HSE06-D3(BJ)//r2SCAN+rVV10 with a CCSD(T) cluster correction predicts that the etch step (*N)Si(OH)3 + H2O(g) → *NH + Si(OH)4(g) (H2O breaking the last Si-N back bond; once the site has reacted with 2 H2O) on β-phase Si3N4 (0001) surface functionalized with OH at 6.0 groups/nm² and NH at 6.0 groups/nm² (computational cell spanning 1.50 nm² in the surface plane) (remark: not checked against measurements; the reference surface relaxed to a lower form; the surface is metastable, as it has a lower form) has an initial-state adsorption energy Ead (negative for binding) of -0.59 eV, a ΔE_rxn with reactants and products at infinite separation of 0.01 eV, a ΔE (separated reactants → adsorbed products) of -1.10 eV and an E_des of the gaseous product of 1.11 eV.
rev-vdW-DF2 gives the band of the antisymmetric Hf-O stretch of OH bonded to two Hf (the higher in wavenumber of 2 such; one mode per cell) at the reacting site after the step O-HfCl3* + H2O → O-HfCl2(OH)* + HCl (earlier: HfCl4 binds at O-H and loses Cl as HCl) on amorphous HfO2 with 6.7 OH/nm² (cell covering 1.2 square nanometres) (remark: not checked against measurements; one small patch, and a learned potential made the glass; the product may have lower forms; less sure, as it couples to atoms that were held) an infrared intensity I⊥ (per cell, field perpendicular to the surface plane) of 14 km/mol.